tetragonal ScYN2 (P4/mmm), (110) facet, t_film = 11.8 Å; DFT (LDA) (remark: doubtful: it includes the strain energy of another functional's geometry); specific surface energy: 1.22 J/m²
Sb2Te2S, isolated sheet; DFT (LDA); alloy formation energy referenced to the corresponding Sb2Te3 and Sb2S3 sheets: 21.75 meV per atom